DFT results

Calculations on an O vacancy with added H and Cl near the interface of SiO2 on Si(001) (model 2) (z = 0.8 Å into Si, with z = 0 at interface 1) with HISS (remark: one site in one model; not checked against measurements) yield a ΔE_rxn for passivation against H2 and Cl2 molecules at a mid-gap EF of Si (negative exothermic) of -1.11 eV and a passivation reaction energy (negative if exothermic) from HCl (Fermi level at mid-gap of Si) of -0.09 eV.